| Formula | Symmetry | Functional | Volume [Å³ per atom] |
|---|---|---|---|
| Mo3Cr13 | Amm2 | r2SCAN | 13.5 |
| V2O4(SO4) | Pnma | r²SCAN+rVV10 | 13.2 |